Q: What does EAM (force field) give for orthorhombic TaWTi (No. 38)?
A: The volume is 17.1 Å³/atom.

Task: estimate the HSE06 hybrid DFT result for Hf3NbN4 (I4/mmm).
Answer: volume 11.3 Å³/atom